Simulation summary

crystal  space group  functional  volume [Å³ per atom]
TiCrN  P4/nmm  PET-OMat-S (machine-learned potential)  10.5